DFT results

Within DD-PBE0 on HSE06 geometries, Ni on Si's site in Si2N2O (Cmc21) (charge +1, spin 5/2, about C1 symmetry, nucleus: Ni with 1 O at 1.75 Å and 3 N at 1.85 to 1.89 Å, part of the defect and with the most spin) (remark: transition-metal guests' couplings missed their lab check; much of the isotropic part may be the PAW potential's error; the orbital term is left out, and may be large) is found to have an isotropic ⁶¹Ni hyperfine interaction of 47.7 MHz.
Within r²SCAN on HSE06 geometries, B on Si's site next to interstitial Ni in diamond cubic Si (Fd-3m) (charge 0, spin 1/2, about Cs symmetry, nucleus: Ni with 1 B at 2.10 Å and 7 Si at 2.44 to 2.77 Å, part of the defect and with the most spin) (remark: transition-metal guests' couplings missed their lab check; another electronic state than HSE06's; much of the isotropic part may be the PAW potential's error; the orbital term is left out, and may be large) is found to have an isotropic ⁶¹Ni hyperfine interaction of 14.9 MHz.
Within r²SCAN on HSE06 geometries, Ni on Si's site in zinc-blende SiGe (F-43m) (an ordered alloy, charge -1, spin 1/2, about Cs symmetry, nucleus: Ni with 4 Ge at 2.29 to 2.35 Å, part of the defect and with the most spin) (remark: transition-metal guests' couplings missed their lab check; not the lowest state that a search found; not HSE06's ground state; much of the isotropic part may be the PAW potential's error; the orbital term is left out, and may be large) is found to have an isotropic ⁶¹Ni hyperfine interaction of 13.2 MHz.
A Ni atom occupying a Zr lattice site in baddeleyite (ZrO₂) (charge +2, spin 1, about C1 symmetry, nucleus: Ni with 6 O at 1.84 to 2.00 Å, part of the defect, 1.92 Å from the atom with the most spin) was studied in hybrid DFT (HSE06) (remark: transition-metal guests' couplings missed their lab check; a lower, rearranged state exists; much of the isotropic part may be the PAW potential's error; the orbital term is left out, and may be large), where its isotropic ⁶¹Ni hyperfine interaction equals 9.30 MHz.